| crystal | space group | system | theory | result |
|---|---|---|---|---|
| Ga₃BN₂As₂ | #8 | neutral vacancy on the Ga sublattice (site 2 of 3), cell size N_atoms = 32 | HSE06 | density of electronic states g(E) within roughly 0.4 eV on either side of the Fermi level 0.150 states/eV per atom |
| Rb₂MgClBr₃(100) | #71 | 10.0 Å thick | HSE06 | electron affinity χ 1.72 eV |